Computed values

At the HSEsol level, antifluorite Mg2Ge [Fm-3m, no. 225] shows a calculated band gap E_g of 0.5 eV. When Mg2Ge (Fm-3m) is measured, the band gap is 0.57 eV (0 K, indirect). According to PBEsol, Reuss's bound at 300 K, LuThPd2 [Amm2, no. 38] has a bulk modulus in the Reuss approximation at room temperature calculated with the PBEsol functional of 102 GPa. At the r2SCAN with spin-orbit coupling level, BiSeI [P3m1, no. 156] shows a uniaxial spin fraction at the CB edge (r2SCAN) of 50 % and a valley splitting at the valence band maximum (r2SCAN) of 0.000 meV. According to r2SCAN meta-GGA, C14 LuMg2 [P63/mmc] has a total magnetic moment per atom of 0.0 μ_B/atom. At the r2SCAN+rVV10 level, Li2AuSb [F-43m, no. 216] shows a bulk modulus B of 64 GPa. According to DFT (PBE), TbAgZn [Pnma, no. 62] has a ρ of 8.67 g/cm3, a formation energy with respect to competing phases of 14 meV per atom and an electronic DOS g(E_F) of 0.62 per eV per atom. According to r2SCAN meta-GGA, EuIrGe [I41md] has an E_form of -0.7 eV atom⁻¹. At the r2SCAN fit to orders, Monte Carlo level, Ni2SnS4 [Cmmm, no. 65] (transition: Néel) shows a T_N (fit to magnetic configurations) of 762 K. At the DFT (PBE) level, NbSn2 [Fddd, no. 70] shows a modulus of rigidity of 48 GPa and a Young's modulus of 123 GPa. At the DFT (PBE) level, LuIrSn [P-62m] shows a volume of 21 Å^3/atom. According to HSE06 hybrid DFT, Ca3In2Si3O12 [Ia-3d, no. 230] has a calculated E_g (direct) of 5.66 eV, a ρ of 4.43 g/cm3 and a formation energy with respect to competing phases of -4 meV per atom. According to r2SCAN+rVV10, MoO3 [P-1, no. 2] has a bulk modulus B of 57 GPa. At the LDA against the same mixture level, RbCN [Imm2] (compare: mixture) shows a ΔE_LDA vs. competing-phase mixture of 273 meV per atom. According to r2SCAN meta-GGA, Y3NiPd2Tl3 [P-6, no. 174] has an E_form of -0.6 eV atom⁻¹. At the PBEsol+DMFT at 600 K level, CaCoF4 [P2/c] (double counting: following, kelvin: 600) shows a magnetic-ion contribution to the states at the poorer edge of the DMFT gap (0 if there is no gap or a wide band sets it) of 96 % and a mean persistent Co moment (DMFT) of 2.9 Bohr magnetons. According to DFT (PBE), GdPd2Al3 [P6/mmm, no. 191] has a ρ of 6.95 g/cm3, a formation energy with respect to competing phases of -27 meV per atom, a cohesive energy of 4.41 eV atom⁻¹ and an electronic DOS g(E_F) of 0.44 per eV per atom.